DFT results

We ran r2SCAN+rVV10 on Cd5Ga2Se8 (space group I-4m2) and found that its ΔEf is -0.7 eV/atom.